Calculated properties

We ran PET-MAD-S 1.6 (machine-learned potential) on tetragonal PdRh2Sb [I4/mmm, tetragonal] and found that its lowest optical phonon at the zone centre (negative if imaginary) is 141.4 cm⁻¹. When orthorhombic Zn5Zr [Cmmm, orthorhombic] is calculated with HSE06, the lowest optical phonon at the zone centre (negative if imaginary) is 88.71 cm⁻¹.